tetragonal HfCr2N (P4/nmm) (on the lattice of HfV2N) was studied in r²SCAN, where its DOS within ~0.2 eV of EF equals 0.600 states/eV per atom.

Within MS-PBEl, rhombohedral BaHfBi2 (R-3m) (+1% biaxial strain in the (0001) plane) is found to have a calculated energy gap of 0.0 eV.